{"formula": "tetragonal PrOCl(001)/orthorhombic PdP2O6(010) junction", "xc": "r2SCAN+rVV10", "shortest interatomic distance across the interface [Å]": 2.57}